Simulation summary

| compound | symmetry | system | theory | remark | electron affinity [eV] |
|---|---|---|---|---|---|
| InSiSe3 (10-13) surface | P-31m, #162 | Se termination above Se, half a layer of Si, Se, In, Se and Se, from the bulk band edges | r2SCAN+rVV10 | - | 4.81 |
| Ag2Al2Te3S | C2 | (110) surface, ending in Ag over Te, from the bulk band edges | HSE06 | - | 3.54 |
| C12H12Dy2N2O16 (100) surface | P-1, #2 | H (out of CH2O) termination above CH, H (out of HN), H, H, half a layer of O, H, N (out of HN), C (out of CH) and C, from the bulk band edges | HSE06 | 4f levels left out | 1.55 |
| Sr2YCu2GaO7 (310) surface | Ima2, #46 | Cu termination above Ga, from the bulk band edges | HSE06 | - | 2.22 |
| SnIrS (100) surface | P2_1/c, #14 | S termination above Ir, from the bulk band edges | r2SCAN | - | 4.64 |
| PbPo | Fm-3m | (111) surface, ending in half a plane of Po over Pb, from the bulk band edges | HSE06 | - | 4.38 |
| Zn2TeSe (30-1) surface | Cm, #8 | Zn2TeSe (out of Zn3Te2Se2) termination above Zn, from the bulk band edges | HSE06 | - | 3.75 |
| CsErSiS4 (001) surface | P2_12_12_1, #19 | Cs termination above S, from the bulk band edges | r2SCAN+rVV10 | 4f levels left out | 0.58 |